Computed values

Formula; Case; Method; Remark; Result
free-standing ZrO2 slab (parent phase: polar orthorhombic Pca21, orientation: (110), cation layers: 8); top and bottom surfaces each with 1 adsorbed HF per 37 Å² cell, polar direction c; HSE06 on r2SCAN+rVV10 geometries; "not checked against measurements; sensitive to the arrangement of H"; "unsigned vacuum potential jump ΔV_vac between opposite faces 0.01 eV; IP − IP_bare (each from the bulk valence band edge and averaged over both faces) 1.51 eV"
free-standing HfO2 slab (parent phase: polar orthorhombic Pca21, orientation: (010), cation layers: 6); top and bottom surfaces each with 2 adsorbed H2O per 26 Å² cell, polar direction c; HSE06 on r2SCAN+rVV10 geometries; "not checked against measurements; sensitive to the arrangement of H"; "unsigned vacuum potential jump ΔV_vac between opposite faces 0.00 eV; IP − IP_bare (each from the bulk valence band edge and averaged over both faces) -0.54 eV"
T-phase (P42/nmc) Hf0.5Zr0.5O2 (110) film with 6 layers of metal ions and vacuum on both sides; indexing cell: 3.6 × 3.6 × 5.2 Å, cation order: alternating Hf/Zr planes, H2O coverage: 1 per 26 Å² cell on each face; r2SCAN on r2SCAN+rVV10 geometries; "not checked against measurements; it may have no barrier to the lower form; sensitive to the arrangement of H; only metastable"; unsigned vacuum potential jump ΔV_vac between opposite faces 0.02 eV
6-cation-layer unsupported (001) slab of anatase TiO2 (space group I41/amd); 2×2 in-plane cell, uptake of 3 HF per face per 57 Å²; PBEsol on r2SCAN+rVV10 geometries; "not checked against measurements; sensitive to the arrangement of H"; unsigned vacuum potential jump ΔV_vac between opposite faces 0.00 eV